Simulation summary

crystal; symmetry; method; result
YMg3Cu; I4mm; DFT (r2SCAN); "plasma frequency ω_p 5.35 eV; square root of the mean-square Fermi velocity 6.28 ×10⁵ m/s; ρλ 11.4 ×10⁻¹⁶ Ω m²; smallest principal plasma frequency 4.10 eV; highest plasma frequency ω_p in any direction 5.88 eV; ρ × λ (best axis) 9.99 ×10⁻¹⁶ Ω m²"
rhombohedral IrZnCu2O6; R3; DFT (r2SCAN); net spin moment 0.10 μB/atom